Computed values

Sc7In (space group Fm-3m)
functional: r²SCAN
Sc 3d PDOS per atom integrated over occupied states: 1.8
Sc 3d-band center vs. E_F (occupied states): -0.89 eV
In 5s PDOS per atom integrated over occupied states: 1.3
In 5s-band center vs. E_F (occupied states): -5.91 eV
In 5p PDOS per atom integrated over occupied states: 3.0
In 5p-band center vs. E_F (occupied states): -2.09 eV

KZrCl14 (space group P1)
functional: r²SCAN+rVV10
K 3p PDOS per atom integrated over occupied states: 6.0
K 3p-band center vs. VBM (occupied states): -11.84 eV
Zr 4d PDOS per atom integrated over occupied states: 2.4
Cl 3p PDOS per atom integrated over occupied states: 5.1
Cl 3p-band center vs. VBM (occupied states): -2.13 eV

La2TiPt3Ge4 (space group P-4m2)
functional: r²SCAN
Pt 5d PDOS per atom integrated over occupied states: 8.9
Pt 5d-band center vs. E_F (occupied states): -3.83 eV
Ge 4s PDOS per atom integrated over occupied states: 1.4
Ge 4s-band center vs. E_F (occupied states): -8.91 eV
Ge 4p PDOS per atom integrated over occupied states: 2.9
Ge 4p-band center vs. E_F (occupied states): -3.31 eV

Cs3Sc2PuTe6 (space group C2/m)
functional: r²SCAN+rVV10
Cs 5p PDOS per atom integrated over occupied states: 6.0
Cs 5p-band center vs. VBM (occupied states): -9.17 eV
Sc 3d PDOS per atom integrated over occupied states: 1.6
Sc 3d-band center vs. VBM (occupied states): -2.03 eV
Pu 6d PDOS per atom integrated over occupied states: 2.1
Pu 5f PDOS per atom integrated over occupied states: 5.4

ZrPdSb (space group Pnma)
functional: r²SCAN
Zr 4d PDOS per atom integrated over occupied states: 3.2
Zr 4d-band center vs. E_F (occupied states): -2.34 eV
Pd 4d PDOS per atom integrated over occupied states: 9.3
Pd 4d-band center vs. E_F (occupied states): -3.91 eV
Sb 5s PDOS per atom integrated over occupied states: 1.5
Sb 5s-band center vs. E_F (occupied states): -10.89 eV

LaBeTiN3 (space group P21/m)
functional: r²SCAN
N 2p PDOS per atom integrated over occupied states: 4.1
N 2p-band center vs. VBM (occupied states): -2.59 eV

Hf4Ti3 (space group P63/m)
functional: r²SCAN
Hf 5d PDOS per atom integrated over occupied states: 3.1
Hf 5d-band center vs. E_F (occupied states): -1.77 eV
Ti 3d PDOS per atom integrated over occupied states: 2.8
Ti 3d-band center vs. E_F (occupied states): -1.37 eV

CuFe2S4 (space group R3m)
functional: r²SCAN
Cu 3d PDOS per atom integrated over occupied states: 9.6
Cu 3d-band center vs. VBM (occupied states): -2.80 eV
Fe 3d PDOS per atom integrated over occupied states: 6.5
Fe 3d-band center vs. VBM (occupied states): -2.84 eV
S 3p PDOS per atom integrated over occupied states: 4.6
S 3p-band center vs. VBM (occupied states): -4.29 eV

V2Pd5Au (space group Pbam)
functional: r²SCAN
V 3d PDOS per atom integrated over occupied states: 3.7
V 3d-band center vs. E_F (occupied states): -1.89 eV
Pd 4d PDOS per atom integrated over occupied states: 9.3
Pd 4d-band center vs. E_F (occupied states): -3.14 eV
Au 5d PDOS per atom integrated over occupied states: 9.6
Au 5d-band center vs. E_F (occupied states): -4.95 eV

Y2CSb (space group R-3m)
functional: r²SCAN
Y 4d PDOS per atom integrated over occupied states: 1.9
C 2p PDOS per atom integrated over occupied states: 3.4
C 2p-band center vs. E_F (occupied states): -1.66 eV
Sb 5s PDOS per atom integrated over occupied states: 1.6
Sb 5s-band center vs. E_F (occupied states): -9.26 eV
Sb 5p PDOS per atom integrated over occupied states: 3.6

PbInNpBr6 (space group P-31c)
functional: r²SCAN+U
Pb 6s PDOS per atom integrated over occupied states: 2.0
Pb 6s-band center vs. VBM (occupied states): -7.26 eV
Pb 6p PDOS per atom integrated over occupied states: 1.3
In 5s PDOS per atom integrated over occupied states: 2.0
In 5s-band center vs. VBM (occupied states): -2.57 eV
In 5p PDOS per atom integrated over occupied states: 0.7

Ba2Pd3P3 (space group Immm)
functional: r²SCAN
Ba 5p PDOS per atom integrated over occupied states: 6.0
Ba 5p-band center vs. E_F (occupied states): -13.14 eV
Pd 4d PDOS per atom integrated over occupied states: 9.4
Pd 4d-band center vs. E_F (occupied states): -3.00 eV
P 3p PDOS per atom integrated over occupied states: 4.0
P 3p-band center vs. E_F (occupied states): -3.43 eV

C19H15ClN2O (space group P-1)
functional: r²SCAN+rVV10
C 2p PDOS per atom integrated over occupied states: 2.7
C 2p-band center vs. VBM (occupied states): -5.46 eV
H 1s PDOS per atom integrated over occupied states: 0.6
H 1s-band center vs. VBM (occupied states): -6.66 eV
O 2p PDOS per atom integrated over occupied states: 4.6
O 2p-band center vs. VBM (occupied states): -5.51 eV

SrPdGe3 (space group I4mm)
functional: r²SCAN
Pd 4d PDOS per atom integrated over occupied states: 9.3
Pd 4d-band center vs. E_F (occupied states): -3.84 eV
Ge 4s PDOS per atom integrated over occupied states: 1.5
Ge 4s-band center vs. E_F (occupied states): -8.36 eV
Ge 4p PDOS per atom integrated over occupied states: 2.8
Ge 4p-band center vs. E_F (occupied states): -3.30 eV

β-divanadium nitride
functional: r²SCAN
V 3d PDOS per atom integrated over occupied states: 3.8
V 3d-band center vs. E_F (occupied states): -2.50 eV
N 2p PDOS per atom integrated over occupied states: 4.1
N 2p-band center vs. E_F (occupied states): -6.44 eV

MgPdInSn (space group P3m1)
functional: r²SCAN
Pd 4d PDOS per atom integrated over occupied states: 9.4
Pd 4d-band center vs. E_F (occupied states): -3.55 eV
In 5s PDOS per atom integrated over occupied states: 1.3
In 5s-band center vs. E_F (occupied states): -5.47 eV
In 5p PDOS per atom integrated over occupied states: 2.2
In 5p-band center vs. E_F (occupied states): -2.77 eV

Rb3NpPu3Te8 (space group R-3m)
functional: r²SCAN+rVV10
Pu 5f PDOS per atom integrated over occupied states: 5.3
Pu 5f-band center vs. VBM (occupied states): -0.58 eV
Te 5s PDOS per atom integrated over occupied states: 1.7
Te 5s-band center vs. VBM (occupied states): -10.10 eV
Te 5p PDOS per atom integrated over occupied states: 4.5
Te 5p-band center vs. VBM (occupied states): -1.72 eV

Sc6PSe2S3 (space group C2/m)
functional: r²SCAN
S 3p PDOS per atom integrated over occupied states: 4.8
S 3p-band center vs. E_F (occupied states): -5.60 eV

Ba2RhN (space group P4/mmm)
functional: r²SCAN+rVV10
Ba 5p PDOS per atom integrated over occupied states: 6.0
Ba 5p-band center vs. E_F (occupied states): -13.99 eV
Rh 4d PDOS per atom integrated over occupied states: 8.1
Rh 4d-band center vs. E_F (occupied states): -2.67 eV
N 2p PDOS per atom integrated over occupied states: 4.3
N 2p-band center vs. E_F (occupied states): -4.07 eV

Y4PtSe2S (space group P2/m)
functional: r²SCAN
S 3p PDOS per atom integrated over occupied states: 4.7
S 3p-band center vs. E_F (occupied states): -5.11 eV

ZrCo3 (space group R-3m)
functional: r²SCAN
Zr 4d PDOS per atom integrated over occupied states: 3.2
Zr 4d-band center vs. E_F (occupied states): -2.67 eV
Co 3d PDOS per atom integrated over occupied states: 7.8
Co 3d-band center vs. E_F (occupied states): -2.64 eV

Hf2B3 (space group Cmcm)
functional: r²SCAN
Hf 5d PDOS per atom integrated over occupied states: 3.0
Hf 5d-band center vs. E_F (occupied states): -2.94 eV
B 2p PDOS per atom integrated over occupied states: 2.5
B 2p-band center vs. E_F (occupied states): -4.29 eV

Tl4UO2(CO3)3 (space group C2/c)
functional: r²SCAN
Tl 6s PDOS per atom integrated over occupied states: 1.9
Tl 6s-band center vs. VBM (occupied states): -2.58 eV
Tl 6p PDOS per atom integrated over occupied states: 0.5
Tl 6p-band center vs. VBM (occupied states): -3.41 eV
U 6d PDOS per atom integrated over occupied states: 1.7
U 6d-band center vs. VBM (occupied states): -3.98 eV

Y2RuIn8 (space group P4/mmm)
functional: r²SCAN
Y 4d PDOS per atom integrated over occupied states: 2.4
Y 4d-band center vs. E_F (occupied states): -2.24 eV
Ru 4d PDOS per atom integrated over occupied states: 7.6
Ru 4d-band center vs. E_F (occupied states): -1.85 eV
In 5s PDOS per atom integrated over occupied states: 1.1
In 5s-band center vs. E_F (occupied states): -5.71 eV